compound	case	method	remark	isotropic ¹¹⁵In hyperfine coupling [MHz]	principal ¹¹⁵In hyperfine value (smallest in size) [MHz]	principal ¹¹⁵In hyperfine value (middle in size) [MHz]	principal ¹¹⁵In hyperfine value (largest in size) [MHz]
amorphous InGaZnO4 with a low mass density of 5.24 g cm⁻³	In atom (neighbours O at 2.10, 2.14, 2.15 and 2.24 Å; nearest metal Zn at 3.09 Å; 2.32 Å from the defect) with the most spin in its sphere at an O vacancy (charge +1; the missing O was bonded to 1 In, 1 Ga and 1 Zn; nearest metals In at 2.3 Å, Zn at 2.6 Å, Zn at 2.8 Å, Ga at 2.9 Å and In at 3.1 Å)	LAK on r²SCAN geometries	not checked against measurements; a learned potential made the glass; it may ionize in a larger cell; the isotropic part lacks core polarization; this form is never the stable one in HSE06	5233	5160	5169	5370